Within PBEsol, Nb10AgAu intermetallic in C2/m, no. 12 is found to have a mean bond length between the Nb site and its 14 nearest neighbours of 3.017 Å.

the niobium titanium silicide NbTiSi4 in C2/m, no. 12 was studied in r2SCAN, where its mean bond length between the Nb site and its 14 nearest neighbours equals 2.851 Å.